Computed values

With hybrid DFT (HSE06), we obtain for the calcium-vacancy pair (CaHf–VO) in monoclinic hafnia (charge +1, spin 1/2, on the O site with 3 Hf at a mean 2.08 Å, about C1 symmetry, nucleus: Hf with 7 O at 2.02 to 2.24 Å, 2.12 Å from the atom with the most spin) (remark: this charge is never the stable one; the isotropic part lacks core polarization) a ¹⁷⁷Hf A-tensor eigenvalue of smallest magnitude of -17.4 MHz, a ¹⁷⁷Hf principal hyperfine coupling constant (middle by magnitude) of -18.2 MHz and a hafnium-177 hyperfine interaction tensor eigenvalue farthest from zero of -19.7 MHz.